[DFT (PBEsol)] AlAuCu₂Mg₄ (C2/m): lowest zone-center optical phonon frequency (negative if imaginary) = 45.51 cm^-1
[PET-OMat-S (machine-learned potential)] Cu5Ni7 (P3m1): lowest zone-center optical phonon frequency (negative if imaginary) = 31.30 cm^-1
[DFT (PBEsol)] Sr2Pt3Sb4 (P-4m2): lowest zone-center optical phonon frequency (negative if imaginary) = -55.43 cm^-1
[hybrid DFT (HSE06)] CoHf₂ (I4/mcm): lowest zone-center optical phonon frequency (negative if imaginary) = 72.01 cm^-1
[DFT (r2SCAN)] CrPt4RhP (P4/mmm) (remark: doubtful: the result may have an error that comes from the set-up or the analysis): lowest zone-center optical phonon frequency (negative if imaginary) = -139.4 cm^-1
[DFT (r2SCAN)] PbMoSe4 (P-1): lowest zone-center optical phonon frequency (negative if imaginary) = 29.94 cm^-1
[MACE-MPA-0 (machine-learned potential)] CaGa₂S₄ (I422): lowest zone-center optical phonon frequency (negative if imaginary) = 67.45 cm^-1
[PET-OMat-S (machine-learned potential)] Cu₄Ga₃Zn (R3̄m): lowest zone-center optical phonon frequency (negative if imaginary) = 34.16 cm^-1
[PET-OMAD-S (machine-learned potential)] ZrCd2Sb (I-4m2): lowest zone-center optical phonon frequency (negative if imaginary) = 79.15 cm^-1
[SevenNet-l3i5 (machine-learned potential)] Hf₃N₆RuTa₂ (P3m1): lowest zone-center optical phonon frequency (negative if imaginary) = 16.67 cm^-1
[MACE-MPA-0 (machine-learned potential)] GeO₈Si₂Zr (Pm): lowest zone-center optical phonon frequency (negative if imaginary) = 144.9 cm^-1
[SevenNet-0 (machine-learned potential)] FeSc₆Se₂ (P6̄2m): lowest zone-center optical phonon frequency (negative if imaginary) = 66.08 cm^-1
[MACE-MPA-0 (machine-learned potential)] AuIn₄Pd₅ (Immm): lowest zone-center optical phonon frequency (negative if imaginary) = 24.31 cm^-1
[hybrid DFT (HSE06)] FeGa₃Rh₂ (P4/mmm): lowest zone-center optical phonon frequency (negative if imaginary) = 95.91 cm^-1
[SevenNet-l3i5 (machine-learned potential)] AuHf₂Ni₂ (P4/mbm): lowest zone-center optical phonon frequency (negative if imaginary) = 41.86 cm^-1
[DFT (PBEsol)] SrCd2As2 (P-3m1), +1.6% uniaxial strain along [0001], other dimensions held: lowest zone-center optical phonon frequency (negative if imaginary) = 59.97 cm^-1
[MACE-MPA-0 (machine-learned potential)] C₃Hf₂OZr₂ (R3̄m): lowest zone-center optical phonon frequency (negative if imaginary) = 94.30 cm^-1
[DFT (PBEsol)] Ca₃O₉Ti₂Zr (P3̄m1): lowest zone-center optical phonon frequency (negative if imaginary) = -191.7 cm^-1, mean electronic dielectric constant ε∞ = 5.513, static refractive index n(0) averaged over directions = 2.348, birefringence n∥ − n⊥ relative to the optic axis = -0.020
[PET-OMat-S (machine-learned potential)] Co₃Ir₂Si₅ (P4/mmm): lowest zone-center optical phonon frequency (negative if imaginary) = -25.98 cm^-1
[PET-MAD-S 1.6 (machine-learned potential)] Al₅AuMoTi (Pmm2): lowest zone-center optical phonon frequency (negative if imaginary) = 84.33 cm^-1
[SevenNet-0+D3(BJ) (machine-learned potential)] C₆H₆N₂OS₂ (P2₁), at 2 GPa (remark: doubtful: it relaxed to a cell whose proportions differ from the given one's by over 8%): lowest zone-center optical phonon frequency (negative if imaginary) = 62.06 cm^-1
[rVV10] C5H5Br5 (P21/c): lowest zone-center optical phonon frequency (negative if imaginary) = 24.41 cm^-1
[PET-OMAD-S (machine-learned potential)] CaTaN2 (I41/amd): lowest zone-center optical phonon frequency (negative if imaginary) = 81.48 cm^-1
[PET-MAD-S 1.6 (machine-learned potential)] BaNbP2 (R-3m): lowest zone-center optical phonon frequency (negative if imaginary) = 96.93 cm^-1
[BEEF-vdW] CIn₂N₂O₂ (P6₃/mmc): lowest zone-center optical phonon frequency (negative if imaginary) = 24.82 cm^-1
[DFT (PBEsol)] Hf₄N₄Nb (I4/m): lowest zone-center optical phonon frequency (negative if imaginary) = 128.3 cm^-1
[DFT (r2SCAN)] TeTl (I4/mcm): lowest zone-center optical phonon frequency (negative if imaginary) = 15.28 cm^-1
[SevenNet-0 (machine-learned potential)] Fe₂InN (P6₃/mmc): lowest zone-center optical phonon frequency (negative if imaginary) = -183.8 cm^-1
[PET-OMat-S (machine-learned potential)] K₂PdS₂ (Cmc2₁): lowest zone-center optical phonon frequency (negative if imaginary) = 21.61 cm^-1
[DFT (PBEsol)] BaO₉Sc₄Sr₂ (R3̄m): lowest zone-center optical phonon frequency (negative if imaginary) = -179.9 cm^-1, mean electronic dielectric constant ε∞ = 4.539, static refractive index n(0) averaged over directions = 2.130, birefringence n∥ − n⊥ relative to the optic axis = 0.075
[r2SCAN+D3(BJ)] C₄H₃Cl₂NS (P2₁/c), at 3 GPa: lowest zone-center optical phonon frequency (negative if imaginary) = 25.89 cm^-1
[MACE-MPA-0 (machine-learned potential)] BaPd₂Sb₂Sc (P3̄m1): lowest zone-center optical phonon frequency (negative if imaginary) = 59.54 cm^-1